First-principles data

We ran transition-state theory on optB88-vdW//r²SCAN+rVV10 on the reaction [C2H5O]* + Mo(CO)6 → [C2H5O]Mo(CO)5* + CO at a full inhibitor layer of ethanol (bound by EtOH → C2H5O* + ½ H2; 6.7 per nm²) on bare W(110) surface (cell footprint 1.48 nm², gas pressure set to 10 Pa) (remark: not checked against measurements; from a constrained structure, not a true saddle; with estimated vibrations) and found that its log10 of the rate constant of the reaction from the adsorbed state in s⁻¹ (250 °C) is -37.0.
When Ni2 cluster on Ru(0001) (most stable structure located, not reacted with the substrate) is calculated with RPBE (remark: the same calculation in r2SCAN+rVV10 missed its lab check), the binding energy per atom against isolated adatoms (positive if bound) is 0.08 eV, the energy to detach one atom as an isolated adatom is 0.16 eV, the energy per atom relative to the bulk metal is 0.45 eV and the binding energy per atom against free atoms (positive if bound) is 3.68 eV.
We ran r²SCAN+rVV10 on a C atom (in CO; bonded to O, and to 2 Ru of the surface) of reacted tricarbonyl(2,3-dimethylbutadiene)ruthenium (split into C8H10O2Ru (on Al and Ru) and CO (on Ru)) on bare RuAl(110) (coverage 1.00 per nm²) (remark: other products may be lower) and found that its bond length C-O is 1.19 Å, its shortest bond length C-Ru (to the surface) is 1.98 Å, its longest bond length C-Ru (to the surface) is 2.06 Å and its height above the adsorbate-free surface's top heavy atom is 1.5 Å.
When Hf-substituted InGaZnO₄ (R3m, 25% of the Ga sublattice, 3.1×10²¹ cm⁻³) (gallium and zinc occupying different crystal layers, neutral dopant superlattice, r2SCAN cell parameters of the undoped host, SOC excluded) is calculated with LAK on r²SCAN geometries (remark: not checked against measurements), the Fermi level above the conduction band edge (undoped host with as many electrons in jellium) is 1.961 eV.